First-principles data

HSE06//r²SCAN+rVV10 run on hydroxylated m-HfO₂(001) (7.6 bridging OH nm⁻²) after exchange of 3.8 OH nm⁻² for Br, reaction OH(surface) + HBr(g) → Br(surface) + H2O(g), surface area of 1.05 nm² per cell (remark: not checked against measurements) finished: avg. reaction energy, zero to current coverage = 0.00 eV, avg. reaction energy, initial coverage 1.9 nm⁻², final coverage as stated = 0.04 eV
rev-vdW-DF2//r²SCAN+rVV10 run on AlN(10-10), with one OH on each top Al and one H on each top N, after replacing 6.5 OH per nm² by F, reaction OH(surface) + 1/2 F2(g) → F(surface) + 1/2 O2(g) + 1/2 H2(g), surface area of 0.93 nm² per cell (remark: not checked against measurements; the starting surface has a lower form) finished: avg. reaction energy, zero to current coverage = -0.72 eV